DFT results

compound  symmetry  case  theory  result
K6RuAs4  P63mc  -  r²SCAN  calculated band-gap energy 0.30 eV
BiBrO₂Pd  Cmcm  -  HSE06  calculated band-gap energy 2.22 eV
half-Heusler HfRuSb  -  -  GGA-PBE  volume per atom 21.1 Å^3/atom
MgS₂Zn  Pmc2₁  -  HSE06  calculated minimum direct band gap 3.90 eV
Ba₂BiNbO₆  R3̄  no spin  r²SCAN  heat of formation -2.69 eV atom⁻¹
As₂PtRb₂  Cmcm  -  r2SCAN+rVV10  ρ_calc 5.94 g/cm³; energy relative to the most stable decomposition products 192 meV atom⁻¹; cohesive energy per atom 3.19 eV atom⁻¹; electronic DOS g(EF) 0.77 per eV per atom
Cs2S2O7  C2  -  r²SCAN  ion-clamped dielectric constant (r²SCAN) 2.15
O₂SeTh₂  P3̄m1  -  r²SCAN  ρ_calc 9.64 g/cm³; cohesive energy per atom 7.17 eV atom⁻¹; electronic DOS g(EF) 0.258 per eV per atom
Bi₂HgIn₆  R3̄m  -  r²SCAN  net magnetic moment μ 0.00 Bohr magnetons per atom
AlCs₂F₆Y  Fm3̄m  -  r²SCAN  net magnetic moment μ 0.00 Bohr magnetons per atom
BeCu₂Si₃Y₂  Amm2  -  r²SCAN  heat of formation -0.66 eV atom⁻¹
CdMg₆O₁₂V₂  I4₁/amd  -  r2SCAN+U  ρ_calc 3.96 g/cm³; energy relative to the most stable decomposition products 79 meV atom⁻¹